Calculated properties

| Crystal | Case | Functional | net unpaired spin on all gallium atoms combined [electrons] | net unpaired spin on all mercury atoms combined [electrons] | net unpaired spin on all nitrogen atoms combined [electrons] |
|---|---|---|---|---|---|
| GaN | Hg(Ga), charge +1, spin 1, about Cs symmetry | DD-PBE0 on HSE06 geometries | -0.03 | 0.15 | 1.88 |